Computed values

* Al(CH3)3 adsorbed on Ru(0001) precovered with 11.8 F per nm², 1.02 nm² cell: RPBE//rev-vdW-DF2 (remark: the same calculation in rev-vdW-DF2 missed its lab check on clean surfaces; it may split as it lands; an adsorbed state may be short-lived; it binds differently on the clean surface) ΔE_ads relative to the clean surface (positive = weaker adsorption) 0.68 eV